DFT results

crystal	symmetry	method	RPA stabilisation of the most favourable antiparallel state with respect to the ferromagnet [meV per magnetic atom]
NiAsO3	P-31m, No. 162	derived from the RPA on the spins' coupling (on r²SCAN+U's orbitals)	7.8